dehydrated a-SiO<sub>2</sub> (1.4 free OH nm⁻², strained and exposed Si), reaction O-H* + B2H6 → O-B2H5* + H2, 1.45 nm² cell / optB88-vdW//r2SCAN+rVV10 (remark: r2SCAN+rVV10 missed its lab check on barriers; one patch of a glass that a learned potential made; other bonds change too; the slab has a lower form) / ΔE‡ (from the adsorbed state): 1.14 eV / transition-state level, with the zero of energy at the separated reactants: 0.62 eV
Si(100)-(2×1):H, one H per surface dimer atom, reaction Si-H* + HfCl4 → Si-HfCl3* + HCl (ligand exchange on a hydrogen-ended surface), 1.18 nm² cell / HSE06-D3(BJ)//r2SCAN+rVV10 (remark: not checked against measurements) / transition-state energy relative to the adsorbed state: 1.64 eV / ΔE‡ measured from the infinitely separated reactants: 0.94 eV / E<sub>a</sub>,rev (from adsorbed products): 0.23 eV / ΔE‡_overall, largest rise from any state to a subsequent one, desorption step included: 1.80 eV
Cl-covered Si<sub>0.5</sub>Ge<sub>0.5</sub>(100)-(2×1) in which both atoms of every dimer carry one Cl each, reaction B2H6 → B2H5* + H*, 1.22 nm² cell / optB88-vdW//r2SCAN+rVV10 (remark: r2SCAN+rVV10 missed its lab check on barriers; a lower path may exist; one random arrangement of the alloy) / ΔE‡ (from the adsorbed state): 1.94 eV / transition-state level, with the zero of energy at the separated reactants: 1.68 eV
amorphous TiO2 with 4.1 OH per nm², reaction MoCl5 → MoCl4* + Cl* at a full inhibitor layer of bis(dimethylamino)dimethylsilane (bound by SiMe2(NMe2)2 + H* → SiC4H12N* + C2H7N; 2.0 per nm²), 1.46 nm² cell / rev-vdW-DF2//r2SCAN+rVV10 (remark: not checked against measurements; one patch of a glass that a learned potential made; the adsorbed precursor is ionized, so this holds only at about one per cell) / ΔE‡ (from the adsorbed state): 0.32 eV